Calculated properties

r2SCAN gives Cu diffusion along the coincidence interface of Ru(0001) with N-terminated WC-type TaN(0001) (16:13 heterointerface supercell, azimuthal angle 13.9°, misfit strain of 2.2% and 2.2% accommodated in TaN) (remark: this method missed its lab check; an idealized interface) an energy of substitutional Cu above the most favourable Cu configuration there of 0.00 eV.